Q: What does DFT-PBE give for TmMg3 in Pm-3m, No. 221?
A: The density is 4.04 g/cm³, the energy above competing phases is 11 meV/atom and the states at Fermi level is 0.83 per eV per atom.

Q: What does r2SCAN+U+rVV10 give for CoMo(OH)6 in P21, No. 4?
A: The density is 3.64 g/cm³ and the energy above competing phases is 48 meV/atom.

Q: What does DFT-PBE give for ErMg2 in P63/mmc, No. 194?
A: The density is 4.68 g/cm³, the energy above competing phases is -2 meV/atom and the states at Fermi level is 1.04 per eV per atom.

Task: estimate the DFT-r2SCAN result for LuMn5Bi6 in P-31m.
Answer: density 9.17 g/cm³, energy above competing phases 61 meV/atom, cohesive energy 2.98 eV/atom and states at Fermi level 0.26 per eV per atom